Computed values

1. La6Sb5Te (space group C2/m, No. 12): r2SCAN+rVV10 mean Bader charge on lanthanum atoms 1.59 e, mean Bader charge on antimony atoms -1.64 e, mean Bader charge on tellurium atoms -1.34 e